First-principles data

r2SCAN ΔSCF on r2SCAN+rVV10 geometries predicts that an S atom (in C12H15HfS; bonded to H and Hf; accepting 2 H bonds from O) of the adsorbed product of the step O-Hf(MeCp)2(OMe)* + H2S → O-Hf(MeCp)2(SH)* + MeOH (earlier: Hf(MeCp)2Me(OMe) binds at O-H and loses Me as CH4) on α-cristobalite SiO2(101) surface with 4.9 single silanol groups per nm² (coverage = 0.61/nm2) (remark: not checked against measurements; the product may have lower forms) has a core-level S 2p3/2 binding-energy shift (relative to S bonded to 2 H in gaseous H2S) of -2.33 eV, an initial-state part of the S 2p3/2 shift (relative to S bonded to 2 H in gaseous H2S) of -0.25 eV and a final-state (screening) part of the S 2p3/2 shift (relative to S bonded to 2 H in gaseous H2S) of -2.08 eV.
HSE06 on r2SCAN geometries gives an O atom (bonded to 3 In and 1 Ga; 2.77 Å from the defect) at an O vacancy holding one H (charge +1; as H on metal; the missing O was bonded to 2 Ga and 1 Zn; nearest metals Ga at 1.9 Å, Zn at 2.4 Å, Ga at 2.9 Å, Ga at 3.0 Å and In at 3.5 Å) in am-InGaZnO4 (remark: such values missed their lab check; a learned potential made the glass) a quadrupole coupling C_Q of ¹⁷O of -2.76 MHz.